First-principles data

Crystal	Space group	Case	Method	Result
Co2 Cu1 Ni1	P4mm, tetragonal	-	EAM (force field)	atomic volume 11.2 Å3/atom
BaCd2P2	P-3m1	-1.5% biaxial strain in the (11-20) plane	PET-OMAD-S (machine-learned potential)	lowest ω_opt(Γ) (< 0 if imaginary) 69.37 cm⁻¹